Simulation summary

1. C10H24Cu2N4O8 (space group P-1, #2), external pressure of 4 GPa: rVV10 (remark: not the ground state; doubtful: two programs disagree under rVV10) electron band mass 2.89 m_e
2. RbBaAs (rubidium barium arsenide) (space group P-62m, #189): MS-B86bl electron band mass 0.20 m_e
3. scandium aluminate (ScAlO3) (space group P21/m, #11): DFT (LDA) electron band mass 2.71 m_e
4. yttrium oxytelluride (Y2O2Te) (space group I4/mmm, #139), +1% isotropic strain within the (110) plane: vdW-DF-cx (remark: doubtful) electron band mass 1.93 m_e
5. In3Ga2AlP6 (indium gallium aluminum phosphide) (space group Pm, #6), strained +2.25% in shear between [010] and [100]: rSCAN electron band mass 0.13 m_e
6. NaScTe2 (sodium scandium telluride) (space group R-3m, #166): DFT-PBEsol electron band mass 0.56 m_e
7. Cd2Pb3S3Te2 (space group R3m, #160): DFT-PBEsol electron band mass 0.20 m_e
8. AsBe2P3Si2 (space group P1, #1), P1 atomic arrangement with 58% mixed pairs: r2SCAN+rVV10 electron band mass 0.30 m_e
9. Li2ZnBr2I2 (space group P1): GLLB-SC electron band mass 0.50 m_e
10. AlBN2 (space group Pca21, #29), -1.5% isotropic strain within the (001) plane: DFT (LDA) electron band mass 0.53 m_e
11. CaLa2O4 (space group Fd-3m): r2SCAN-L electron band mass 0.93 m_e
12. In4Ga2Se5S (space group P3m1): rev-vdW-DF2 (remark: doubtful: the gap is so narrow that the bands may be inverted) electron band mass 0.06 m_e
13. LaMnO6Sb (space group P312, #149): DFT-PBEsol electron band mass 1.12 m_e
14. Nb2Re2S7Te (space group Pm, #6), +0.5% [010] uniaxial strain: HLE17 electron band mass 6.57 m_e
15. Ba3OP2Zn (space group P4/mmm, #123), external pressure of 4.5 GPa: DFT-HSE06 electron band mass 0.41 m_e
16. AsAuO6Sr2 (space group C2/m, #12), -0.75% isotropic strain within the (010) plane: DFT-HSE06 electron band mass 2.55 m_e
17. S2Se2SnZr (space group P3m1, #156), (0001)-plane biaxial strain: +2.4%, cell clamped out of plane: DFT (LDA) electron band mass 0.44 m_e
18. PbTi2SnO6 (lead titanium tin oxide) (space group Amm2, #38), -1% [100] uniaxial strain: DFT-r2SCAN (remark: doubtful) electron band mass 1.29 m_e
19. TiMo2S8 (titanium molybdenum sulfide) (space group P-3m1, #164): DFT (LDA) (remark: doubtful: the gap is so narrow that the bands may be inverted) electron band mass 1.66 m_e
20. Mg2S3Te2Zn3 (space group R3m, #160): DFT-PBEsol electron band mass 0.18 m_e
21. C4H3N3 (space group Pc), +4.5% uniaxial strain along [001]: N12 (remark: doubtful) electron band mass 3.43 m_e
22. Hg3Be2S5 (space group R3m), -3% uniaxial strain along [0001]: DFT-PBEsol electron band mass 0.08 m_e
23. As2SSe2 (space group C2/m, #12), external pressure of 1 GPa: rev-vdW-DF2 electron band mass 0.13 m_e
24. 36H-silicon carbide, +4.5% [0001] uniaxial strain: r2SCAN+D4 electron band mass 0.57 m_e [experiment: unstrained SiC (alpha, wurtzite, P63mc): electron mass = 0.6 m_e (300 K)]
25. Ge2I6Sr (space group C2/m, #12): rev-vdW-DF2 electron band mass 0.46 m_e
26. CS14 (space group R-3m): r2SCAN+D3(BJ) electron band mass 0.58 m_e
27. Cs2PdHg2Cl8 (cesium palladium mercury chloride) (space group C2/m, #12), lattice fixed to that of Rb2PdHg2Cl8: SCAN+rVV10 electron band mass 1.86 m_e
28. Sr4PBiS (space group I4mm): GLLB-SC electron band mass 0.16 m_e
29. C3H2F6O4S2 (space group P21), at 1 GPa: r2SCAN+D3(BJ) electron band mass 3.32 m_e
30. ordered In0.2Ga0.8N (space group Cm, #8): DFT-r2SCAN electron band mass 0.14 m_e
31. Sr3CaCd4O8 (strontium calcium cadmium oxide) (space group Pm, #6): DFT-PBEsol electron band mass 0.25 m_e
32. LiCu3ZrTe4 (lithium copper zirconium telluride) (space group P-43m, #215): AM05 electron band mass 0.90 m_e